Simulation summary

[DFT (r2SCAN)] SnMg₅Y₆ (Cmmm, orthorhombic): bulk modulus = 48 GPa
[hybrid DFT (HSE06)] BaNa₂GeO₄ (I-42m, tetragonal): computed least direct gap = 5.35 eV